Calculated properties

1. C_O with added H near the a-Al<sub>2</sub>O<sub>3</sub>/a-In<sub>3</sub>GaZn<sub>2</sub>O<sub>8</sub> interface, depth in a-In<sub>3</sub>GaZn<sub>2</sub>O<sub>8</sub> = 2.3 Å, relative to interface 1: HSE06 hybrid DFT (remark: one site in one model; the passivant doesn't stay bonded at the defect; its depth differs with its charge) net spin magnetic moment in charge state +7 0.00 μB
2. hydroxylated bixbyite In2O3(111), with 3.4 bridging OH per nm², C atom (in C2H6InO3; bonded to 3 H and In) of the adsorbed product of the step O-InMe2* + O3 → O-InMe(CH2-OOOH)* (earlier: InMe3 binds at O-H and loses Me as CH4), coverage 0.56 per nm²: r2SCAN+rVV10 (remark: the product may have lower forms) d_C-H 1.09 Å, d_C-In 2.16 Å, vertical distance above the highest heavy atom of the adsorbate-free surface 2.7 Å
3. hexagonal La<sub>2</sub>O<sub>3</sub> in P-3m1, nearest-neighbor Va<sub>O</sub>–F<sub>O</sub> pair, charge -2, spin 3/2, on the O site with 6 La at a mean 2.73 Å and the O site with 4 La at a mean 2.39 Å, about Cs symmetry, nucleus: F with 6 La at 2.64 to 2.96 Å and 1 O at 2.97 Å, part of the defect, 2.91 Å from the atom with the most spin: DD-PBE0 on HSE06 geometries (remark: the ground state is unsure) isotropic ¹⁹F hyperfine coupling constant 26.5 MHz, anisotropic hf coupling A<sub>aniso</sub> of ¹⁹F (A∥ = A<sub>iso</sub> + 2A_aniso) 3.45 MHz, local spin population from Voronoi analysis 0.078 electrons
4. Mo diffusion along the (10-12)[1-210] symmetric tilt grain boundary in hcp Ru: r2SCAN meta-GGA (remark: this method missed its lab check) relative stability of substitutional Mo (energy above the lowest-energy Mo state there) 0.00 eV, excess energy of the Mo_Ru–V_Ru defect complex over the most favorable Mo state there 1.61 eV
5. reaction H2* → 2 H* on Ru/Si-terminated CsCl-type RuSi(110) precovered with 8.2 Cl per nm², A = 0.97 nm²: RPBE//rev-vdW-DF2 (remark: the surface itself rearranges; the layer rearranges into a lower form than its reference; the layer has a lower arrangement that the search missed; the search may have missed a lower arrangement of the layer) E<sub>a</sub>,rev (from separately adsorbed products) 0.36 eV
6. 4H-SiC in P6<sub>3</sub>mc, nearest-neighbor F<sub>i</sub>–Va<sub>Si</sub> pair, quasi-cubic Si site, spin moment 2 μB in charge state -1 and 1 μB in charge state -2: HISS (remark: the spin is unsure; such barriers missed their lab check, and real ones can be far lower) Marcus-theory energy barrier to electron capture, initial charge -1 0.07 eV
7. ZnS in F-43m, tensile axis ∥ [100], all other σ<sub>ij</sub> = 0: r2SCAN meta-GGA length of the most stretched Zn–S bond at 27.5% tensile strain 2.471 Å, length of the most stretched Zn–S bond at 30% tensile strain 2.490 Å
8. tetragonal PbTiO3 in P4mm, Ba on Ti's site: r2SCAN meta-GGA distance between Ba and its nearest neighbor O in the 0 charge state 2.47 Å, Ba dopant offset from the lattice site at q = 0 0.78 Å, distance between Ba and its nearest neighbor O in the -2 charge state 2.37 Å, Ba dopant offset from the lattice site at q = -2 0.31 Å
9. monoclinic HfO<sub>2</sub>(001) film on an amorphous SiO<sub>2</sub> substrate, Si atom (bonded to 1 F at 1.67 Å and 2 O at 1.70 to 1.86 Å; bonded to the added F; 1.8 Å into the amorphous SiO2 from the interface) at an O vacancy with added 2 F (charge -2; 0.2 Å into the amorphous SiO2 from the interface) in a stack: HSE06 ΔSCF (remark: atoms' shifts narrowly missed their lab check; one small model of the interface; atoms move off their sites; the frozen core made Si's shifts 12% too large in test molecules) Si 2p chemical shift from the average binding energy in the bulk-like region of the amorphous SiO<sub>2</sub> in the absence of the defect -3.56 eV
10. monoclinic ZrO<sub>2</sub>, nearest-neighbor Va<sub>Zr</sub>–Si<sub>Zr</sub> pair, charge -4, C1 symmetry, local vibrational mode: the 2nd highest of 3, mainly a stretch of O-Si: r2SCAN meta-GGA fractional contribution to the mode's kinetic energy from the larger contributor of 2 oxygen atoms 1.58 Å from the defect's silicon 0.56, fraction of the mode's kinetic energy on an O atom 1.58 Å from the defect's Si (smaller fraction of 2 such atoms) 0.21, proportion of the vibrational mode's kinetic energy localised on the silicon of the defect 0.20
11. amorphous Al<sub>2</sub>O<sub>3</sub> sandwiched between TaN(001) electrodes, Al atom (bonded to 4 O at 1.78 to 1.90 Å and 1 N at 1.95 Å; 2.4 Å into the amorphous Al2O3 from the electrode's outer plane) in a stack: PBEsol ΔSCF on r2SCAN geometries (remark: atoms' shifts narrowly missed their lab check; one small model of the interface; the stack has a lower, rebuilt form; the shift's zero is unsure by a few tenths of an eV; the frozen core made Al's shifts 12% off in test molecules) Al 2p peak shift toward higher binding energy from the average position in a-Al<sub>2</sub>O<sub>3</sub> at 3 to 5.5 Å from the metal surface -0.17 eV, initial-state shift of the aluminum 2p binding energy from its average in the amorphous Al<sub>2</sub>O<sub>3</sub> at distances of 3 to 5.5 Å from the metal 0.11 eV, final-state contribution to the Al 2p core-level shift relative to the mean line in amorphous Al<sub>2</sub>O<sub>3</sub> 3 to 5.5 Å from the metal -0.28 eV
12. clean MgO(100), ordered monolayer of the phosphonic acid C4H11O3P (R-PO(OH)2 → RPO3H* + H*, R = butyl, H* on a surface anion), molecular coverage 3.79 nm⁻², 1 per periodic cell: BEEF-vdW on rev-vdW-DF2 geometries (remark: this kind of calculation missed its lab check; such changes were mostly too negative) surface-dipole contribution to the work function change on coating (vacuum-level step, no band bending) 1.11 eV
13. nitrogen adatom on CH<sub>2</sub>CHCH<sub>2</sub>-precovered iridium (111) (2.9 × 10¹⁴ CH<sub>2</sub>CHCH<sub>2</sub> per cm²), A = 1.03 nm²: optB88-vdW//rev-vdW-DF2 (remark: the same calculation in rev-vdW-DF2 missed its lab check on clean surfaces) formation energy ΔE<sub>f</sub> with respect to gaseous NH<sub>3</sub> and H<sub>2</sub> 0.42 eV, change in adsorbate binding energy from the clean surface (positive = weakened, negative = strengthened) -0.10 eV
14. Pt deposition on an Pt(111) substrate by thermal ALD with sequential exposures to PtF<sub>6</sub> and then Zn(C<sub>2</sub>H<sub>5</sub>)<sub>2</sub>, doses: 10 Pa for 2 s then 100 Pa for 10 s, with 5 s purges: a mean-field microkinetic model on rev-vdW-DF2 (worse than guessing on published processes) (remark: this model missed its lab check; saturation is unsure, as dense layers rebuild the surface; etching, with solid C favoured; that may be false, as this functional puts deposition too far uphill) net Pt atom uptake per ALD cycle at 400 °C -2.5 atoms/nm²
15. Mg substituting for Co at the coincidence interface of Si-terminated CoSi<sub>2</sub>(111) with Ta-terminated WC-type TaN(0001), substituting for Co 1.5 Å from the interface plane, one solute atom per 0.86 nm², matched at 7:12 surface cells, rotated by 10.9°, TaN strained by -2.2% and -2.2%: r2SCAN meta-GGA (remark: not checked against measurements; an idealized interface, with no sites tried inside the TaN) segregation energy from its most stable form, off the lattice sites beside an empty Co site, in bulk CoSi2 (negative if bound) -1.47 eV
16. reaction Rh(C2H4)2(acac)* → Rh(CH3C(O)CHC(CH2)O)(C2H4)2* + H* on Rh(111) precovered with 10.2 H per nm², 1.57 nm² cell, acac: acetylacetonate: RPBE//rev-vdW-DF2 (remark: the reactant is unbound in this method, so this means little) forward activation barrier from the adsorbed reactant 0.62 eV